Simulation summary

At the TM level, La3Cs3TeS5 (space group Cm) shows a mixing enthalpy with respect to R3m CsLaTe2 and R3m CsLaS2 of 13.99 meV per atom.
According to LDA, La3Cs3Te5S (space group Cm) (remark: doubtful: it includes the strain energy of another functional's geometry) has a mixing enthalpy with respect to R3m CsLaTe2 and R3m CsLaS2 of 9.274 meV per atom.
At the vdW-DF level, La3Cs3Te2S4 (space group P1) (remark: doubtful: it includes the strain energy of another functional's geometry) shows a mixing enthalpy with respect to R3m CsLaTe2 and R3m CsLaS2 of 30.99 meV per atom.